First-principles data

| formula | case | functional | remark | Zn 2p3/2 core-level shift with respect to the substrate line [eV] |
|---|---|---|---|---|
| hydroxylated wurtzite ZnO(0001) surface with 5.6 OH per nm² in bridge sites | surface Zn atom (bonded to 3 O, and to F of the adsorbate; 1.4 Å below the adsorbate-free surface's top heavy atom) beside reacted ClF3 (split into ClF2 (on O and Zn) and F (on Zn)), θ = 0.92 nm⁻² | HSE06 ΔSCF on r²SCAN+rVV10 geometries | its lab check passed, but had no case like this; the slab has an unscreened polarization field; the slab's own field lowers the top's lines by roughly 0.2 eV against the substrate's; other products may be lower | 0.46 |